When Nd2FeO4 (I4/mmm) is calculated with DFT-r2SCAN, the magnetic moment per atom is 1.45 μB per atom.